crystal	symmetry	system	method	remark	result
fluorinated bixbyite Y2O3(111), with 3.1 bridging F per nm²	-	surface Y atom (bonded to 4 O and 2 F, and to Cl of the adsorbate; 0.9 Å below the adsorbate-free surface's top heavy atom) beside reacted SiMe3Cl (split into C3H9Si (on O) and Cl (on Y)), coverage 0.52 per nm²	r2SCAN on r2SCAN+rVV10 geometries	other products may be lower	Bader charge of Y (ground state) 2.24 e; Bader charge of Y (with the core hole, counting its charge) 2.55 e
Y interstitial in a-Ta$_{2}$O$_{5}$	-	in charge state +3, mean value across supercells	r2SCAN meta-GGA	a learned potential made the glass	Bader charge of Y (at the start of migration) 2.31 e; net spin moment (at the start of migration) 0.0 μB; distance from Y to its nearest atom (at the start of migration) 2.20 Å; strain energy of the glass (at the start of migration) 3.23 eV
W$_{2}$N	I4$_{1}$/amd	Y$_{W}$ center	r2SCAN meta-GGA	-	Bader charge of Y 1.54 e; magnetic moment of Y 0 μB; relaxation volume 8.4 Å³; shortest Y-N distance 2.25 Å
W	Im$\bar{3}$m	Y$_{W}$ center	r2SCAN meta-GGA	-	Bader charge of Y 1.28 e; magnetic moment of Y 0 μB; relaxation volume 7.4 Å³; shortest Y-W distance 2.81 Å